Simulation summary

LDA run on trigonal Ta2WSiC4 (space group P3m1, no. 156) finished: density of states within about 0.2 eV of the Fermi level = 0.496 states/eV per atom
MS2 run on Pb2BiTaO6 (space group P4/mmm), at 6 GPa finished: density of states within about 0.2 eV of the Fermi level = 0.206 states/eV per atom
vdW-DF3-opt1 run on CaAg2GeS4 (space group I-42m), -1.5% uniaxial strain along [001], other dimensions held finished: density of states within about 0.2 eV of the Fermi level = 0.016 states/eV per atom
GGA-PBEsol run on VNi6Si (space group P4/mmm), +1.6% uniaxial strain along [100], other dimensions held finished: density of states within about 0.2 eV of the Fermi level = 0.783 states/eV per atom, energy relative to the unstrained cell = 2.815 meV/atom, uniaxial stress, positive in tension = 5.286 GPa